{"formula": "an isolated pair of neutral Ga and Pd atoms", "case": "lowest electronic state found, head-on collision, by centre-of-mass energy", "xc": "scalar-relativistic Hartree-Fock", "remark": "not checked against measurements", "distance of closest approach (at 1000 eV) [Å]": 0.621, "distance of closest approach (at 3000 eV) [Å]": 0.4502}
{"formula": "w-aluminum nitride", "case": "Ce_Al center", "xc": "r2SCAN with HSE06 band edges", "remark": "such peaks were too low in GaN; not checked against measurements", "emission peak if radiative (hole capture at charge 0) [eV]": 2.37}
{"formula": "a-SiO2 (normal density, bond-switching model)", "case": "reaction Si-O + H2O → Si-OH + H-O of one molecule with one Si-O bond, single typical site: bond length 1.61 Å, Si under attack with 4 O neighbors, departing O with 2 Si neighbors and a bond angle of 166°", "xc": "PBE0-D3(BJ) on r2SCAN+rVV10 geometries", "remark": "barely checked against measurements; the glass is a bond-switching model; probably about 0.2 eV too low, to judge by coupled cluster on molecules; the highest of 2 saddles; the attacked bond doesn't fully break; a higher saddle may lie on the way", "transition-state energy (relative to the free gas and the empty glass) [eV]": 1.63, "activation barrier (from the molecule's lowest state beside the bond) [eV]": 1.96}
{"formula": "homoepitaxial Ru adatom on hcp Ru(10-11)", "case": "in a larger cell of 144 sites, ideal cut, lowest-energy termination", "xc": "RPBE", "remark": "the same calculation in r2SCAN missed its lab check", "migration barrier (along [010]) [eV]": 0.96, "migration barrier (across [010]) [eV]": 0.96}
{"formula": "F on O's site in amorphous Ga-Zn oxide (Ga:Zn = 1:2)", "case": "at an O site originally bonded to Ga at 1.83 Å, Ga at 1.85 Å, Zn at 1.99 Å", "xc": "HSE06 (relaxed in HSE06)", "remark": "a learned potential made the glass; not checked against measurements; one site in one model", "transition level below conduction band (+1/-1) [eV]": -0.43}
{"formula": "silicon carbide (SiC)", "sg": "P6_3mc", "case": "Ni_Si at the Si core of the basal-plane 30° Shockley partial dislocation, 4H polytype, Burgers vector 1/3⟨1-100⟩, line along ⟨11-20⟩, glide plane (0001), core structure: glide set, with its core atoms paired along the line, one defect per 12.3 Å of line", "xc": "r2SCAN", "remark": "this method missed its lab check in Si", "binding energy to the dislocation (positive if they attract, Fermi level at mid-gap, charge 0 at the core and -1 in the bulk) [eV]": 1.66, "binding energy to the dislocation (positive if they attract, charge 0) [eV]": 2.20, "binding energy to the dislocation (positive if they attract, charge -1) [eV]": 1.54}
{"formula": "Ti2AlC", "sg": "P63/mmc", "case": "neutral Al vacancy, removed Al referred to the pure element", "xc": "PBEsol on rescaled r2SCAN geometries", "remark": "not checked against measurements", "formation energy [eV]": 3.0}
{"formula": "gaseous SiFBr", "case": "name: bromofluorosilylene", "xc": "binary-encounter-Bethe (BEB) theory on Hartree-Fock orbitals with an ωB97M-V threshold", "remark": "not checked against measurements", "total electron-impact ionization cross section at 100 eV [Å²]": 7.37, "total electron-impact ionization cross section at 200 eV [Å²]": 5.75, "total electron-impact ionization cross section at 500 eV [Å²]": 3.35, "total electron-impact ionization cross section at 1000 eV [Å²]": 2.03}
{"formula": "amorphous mixed oxide of indium, gallium and zinc in the atomic proportions 1:4:1", "case": "O atom (bonded to 1 In and 2 Ga at 1.81 to 2.12 Å), no defects, quench #2", "xc": "LAK on r2SCAN geometries", "remark": "such values missed their lab check; a learned potential made the glass", "quadrupole coupling C_Q of ¹⁷O [MHz]": 4.90}
{"formula": "amorphous InGaZnO4 of low density (4.75 g/cm³)", "case": "O atom (bonded to 1 In, 1 Ga and 1 Zn; 2.96 Å from the defect) at an O vacancy holding one H (charge +1; as H on metal; the missing O was bonded to 2 In, 1 Ga and 1 Zn; nearest metals Zn at 2.1 Å, Ga at 2.2 Å, In at 2.6 Å, In at 2.7 Å and Ga at 3.3 Å)", "xc": "r2SCAN", "remark": "not checked against measurements; a learned potential made the glass; without the cell's charged background, about 0.2 eV higher per unit of positive charge; with the core hole its sign may differ", "initial-state O 1s binding-energy shift (relative to its element's mean in the defect-free film) [eV]": -0.08, "initial-state O 1s binding-energy shift (relative to the same atom without the defect) [eV]": 0.07}
{"formula": "TiN(111) with θ(O) = 1 at the next N sites and θ(H) = 1/3 on top of the O", "case": "reaction O-H* + Hf(NMe2)4 → O-Hf(NMe2)3* + HNMe2 (Hf(NMe2)4 = tetrakis(dimethylamido)hafnium) at a full inhibitor layer of trimethoxy(propyl)silane (bound by Si(nPr)(OMe)3 + H* → SiC5H13O2* + CH4O; 1.8 per nm²), 1.62 nm² periodic slab, gas held at 10 Pa", "xc": "transition-state theory on rev-vdW-DF2//r2SCAN+rVV10", "remark": "not checked against measurements; a surface atom is drawn up, over an unknown barrier; an unconfirmed saddle; the separated products may be too high; with estimated vibrations", "log10 of the net rate per site in s⁻¹, ignoring competing reactions (150 °C)": -29.2, "log10 of the net rate per site in s⁻¹, ignoring competing reactions (250 °C)": -24.7, "log10 of the net rate per site in s⁻¹, ignoring competing reactions (350 °C)": -21.6}
{"formula": "Be-doped rock-salt MgO (2 Be replacing Mg in 16 formula units)", "case": "one quasi-random supercell, film orientation: (111), lattice clamped to: VN, film space group: P1", "xc": "r2SCAN+rVV10", "remark": "not checked against measurements", "share of O in the valence band edge": 0.97, "share of O in the conduction band edge": 0.50, "share of Mg in the conduction band edge": 0.38, "share of Be in the conduction band edge": 0.12}
{"formula": "diamond (carbon)", "case": "S_C center, +2 charge state, 1 × 10²⁰ defects per cm³, excluding phonon scattering by free carriers", "xc": "HSE06 (partly with r2SCAN force constants) + T-matrix and Boltzmann transport", "remark": "the same calculation in r2SCAN missed its lab check on dopants that give free carriers; from a small supercell, whose images affect the defect strongly", "reduction of the lattice thermal conductivity at 300 K [%]": 58, "added thermal resistivity at 300 K [m K/kW]": 0.54}
{"formula": "amorphous Al2O3 film surface with an areal OH density of 7.2/nm²", "case": "reaction O-H* + MoF6 → O-MoF5* + HF at a full inhibitor layer of bis(dimethylamino)dimethylsilane (bound by SiMe2(NMe2)2 + H* → SiC4H12N* + C2H7N; 1.8 per nm²), 1.11 nm² periodic slab, gas held at 10 Pa", "xc": "transition-state theory on rev-vdW-DF2//r2SCAN+rVV10", "remark": "not checked against measurements; from a constrained structure, not a true saddle; one patch of a glass that a learned potential made; the slab has a lower form; the top may be a constrained point on the way into the layer; with estimated vibrations", "log10 of the net rate per site in s⁻¹, ignoring competing reactions (250 °C)": -2.9, "log10 of the net rate per site in s⁻¹, ignoring competing reactions (400 °C)": -2.4, "log10 of the net rate per site in s⁻¹, ignoring competing reactions (550 °C)": -2.0}
{"formula": "reaction TiF* + H* → Ti* + HF* on Al-terminated Al3Ti(110)", "xc": "optB88-vdW//rev-vdW-DF2", "remark": "this method puts whole depositions too far uphill", "reaction energy (each species adsorbed separately) [eV]": 2.29}
{"formula": "pristine p(2×2)-reconstructed Si(100) with buckled dimers", "case": "C atom (in C2H6B; bonded to 3 H and B; one of 2 alike) of reacted BMe3 (split into C2H6B (on Si) and CH3 (on Si)), adsorption density 0.85 nm⁻²", "xc": "PBEsol ΔSCF on r2SCAN+rVV10 geometries", "remark": "not checked against measurements; other products may be lower", "core-level C 1s binding-energy shift (relative to C bonded to 3 H and B in gaseous BMe3) [eV]": -0.75}
{"formula": "RhNiP", "sg": "P-62m", "case": "r2SCAN-optimized geometry", "xc": "PBEsol + Boltzmann transport with a constant mean free path", "remark": "the same calculation in r2SCAN missed its lab check; the mean Hall coefficient's sign depends on the scattering that is assumed", "ordinary weak-field Hall coefficient at 295 K (negative if electron-like) (field along a) [×10⁻¹⁰ m³/C]": 4.24, "ordinary weak-field Hall coefficient at 295 K (negative if electron-like) (field along c) [×10⁻¹⁰ m³/C]": 1.68, "ordinary weak-field Hall coefficient at 295 K (negative if electron-like) (averaged over directions) [×10⁻¹⁰ m³/C]": 3.39}
{"formula": "gas-phase conversion of WF6 to W(SiH3)F5 via silylation by SiH4 with release of HF", "xc": "r2SCAN-D4//ωB97X-D3(BJ)", "remark": "not checked against measurements", "activation enthalpy at 298 K (from separated reactants, singlet path) [kJ/mol]": 205.5}
{"formula": "bixbyite indium sesquioxide", "sg": "Ia-3", "case": "Ca_In center, 24d Wyckoff site with 6 oxygen neighbors, average site–O distance 2.19 Å", "xc": "r2SCAN with HSE06 band edges", "remark": "a further charge may be stable; this method missed its lab check", "only stable charge [e]": -1}
{"formula": "organosilica glass (SiCOH) with equimolar CH3 and Si (model composition Si22C22O33H66)", "case": "reaction Si-CH3 + HF → Si-F + CH4 of one molecule with one Si-CH3 bond, at one 1.85 Å bond picked for a low product, with the attacked Si bonded to 3 O and 1 C, and the leaving C to 3 H and 1 Si at angles of 110°, 110° and 113° to the bond, at the transition state", "xc": "r2SCAN+rVV10", "remark": "the glass is a bond-switching model", "Bader charge of the attacked Si [e]": 3.20, "Bader charge of the leaving C [e]": -0.66, "Bader charge of the molecule's F [e]": -0.80, "Bader charge of the transferred H [e]": 0.44}
{"formula": "gas-phase ion-pair formation e⁻ + Rh(C5Me5)(CO) → Rh(CO)⁻ + C5Me5⁺ + e⁻", "xc": "ωB97M-V//ωB97X-D3(BJ)", "remark": "not checked against measurements; far from the other functionals; a ground state's spin is unsure", "thermochemical threshold energy at 0 K [eV]": 8.76}
{"formula": "surface reaction CH3CO_ads → CH3_ads + CO_ads over Co(0001)", "xc": "harmonic transition-state theory on RPBE//rev-vdW-DF2", "log10 of the forward rate constant in s⁻¹ (200 °C)": 5.6, "log10 of the forward rate constant in s⁻¹ (300 °C)": 7.1, "log10 of the forward rate constant in s⁻¹ (400 °C)": 8.1, "log10 of the backward rate constant in s⁻¹ (300 °C, per site at unit coverages)": 0.9}
{"formula": "wurtzite GaN", "sg": "P63mc", "case": "Mg on Ga's site, charge 0, spin 1/2, about C1 symmetry, nucleus: N with 3 Ga at 1.90 to 1.91 Å and 1 Mg at 2.05 Å, with the most spin, mean of 2 alike", "xc": "HSE06", "remark": "may not be the lowest state of this charge; the cell is far too small for this state", "isotropic ¹⁴N hyperfine coupling a [MHz]": 1.47, "axial ¹⁴N hyperfine coupling b (A∥ = a + 2b) [MHz]": 2.66, "quadrupole coupling eQVzz/h of ¹⁴N [MHz]": -1.60, "field-gradient asymmetry η": 0.09, "net spin on the atom (in its Voronoi cell) [electrons]": 0.050, "net s spin on the atom (in its PAW sphere) [electrons]": 0.001}
{"formula": "transition state of the gas-phase abstraction Ru(chd)(CO)3 + H → Ru(cyclo[CH2CHCHCHCHCH])(CO)3 + H2", "case": "doublet path; chd: 1,3-cyclohexadiene", "xc": "ωB97X-D3(BJ)", "C-H distance (breaking bond) [Å]": 1.27, "C-H Mayer bond order (breaking bond)": 0.57, "H-H distance (forming bond) [Å]": 1.02, "H-H Mayer bond order (forming bond)": 0.40}
{"formula": "Hf adatom on CrB-structured HfAl(001) with mixed Al–Hf termination", "case": "bulk-terminated surface", "xc": "RPBE", "remark": "the same calculation in r2SCAN missed its lab check on pure metals' adatoms; its lowest form is Hf on Al's site plus Al adatom; a lower path may exist; uses lower magnetic states in which it wasn't relaxed; this ideal face wouldn't be stable in equilibrium", "migration barrier (across [100]) [eV]": 2.17, "migration barrier counted from the lowest metastable state on its path (across [100]) [eV]": 1.72, "saddle-point energy relative to the unreconstructed defect (across [100]) [eV]": 1.02}
{"formula": "AlSb", "sg": "F-43m", "case": "Fe on Al's site, with the pure elements as reservoirs", "xc": "r2SCAN+rVV10 with HSE06 band edges", "remark": "not checked against measurements", "formation energy with Fermi level in mid gap [eV]": 1.76, "most stable charge with Fermi level in mid gap [e]": -1}
{"formula": "the gas-phase dissociation SiFCl2Br⁻ → SiFClBr + Cl⁻", "xc": "ωB97M-V//ωB97X-D3(BJ)", "remark": "not checked against measurements", "dissociation energy at 0 K [eV]": 2.01}
{"formula": "I transfer from adsorbed SiHI to the Si/Ti-terminated C54-TiSi2(131) surface (unit cell with a < b < c) to give SiH* and I*", "xc": "optB88-vdW//rev-vdW-DF2", "remark": "the same calculation in rev-vdW-DF2 missed its lab check", "activation barrier from the adsorbed reactant [eV]": 0.03}
{"formula": "O vacancy next to 2 substitutional N on 2 neighboring O sites, near the interface of amorphous Al2O3 on amorphous InGa3Zn2O8", "case": "in the amorphous Al2O3, 0.7 Å away from interface 1", "xc": "HSE06", "remark": "one site in one model", "net spin moment (charge state +1) [μB]": 1, "largest Hirshfeld spin of one atom, on N (charge state +1) [μB]": 0.74}
{"formula": "bare Au(111)", "case": "ordered monolayer of the phosphonic acid C8H19O3P (R-PO(OH)2 → RPO3H* + ½ H2, R = octyl), 4.58 molecules per nm², 1 per cell", "xc": "rev-vdW-DF2", "remark": "this kind of calculation missed its lab check; such changes were mostly too negative; without the herringbone reconstruction", "change in work function on coating [eV]": -1.18}
{"formula": "Mo3Al", "sg": "Pm-3n", "case": "(111) surface, outer planes as cut: Al/Mo3/Al/Mo3 at depths of 0.0/0.7/1.4/2.1 Å", "xc": "rev-vdW-DF2", "remark": "not checked against measurements", "work function [eV]": 4.4}
{"formula": "gas-phase reaction MoO2F2 → MoO2F + F", "xc": "a collision-limit estimate on CCSD(T)//PBE0-D3(BJ) with Lindemann falloff", "remark": "not checked against measurements", "log10 of an upper bound on the rate constant in s⁻¹ (300 °C, in 100 Pa of N2)": -32.1}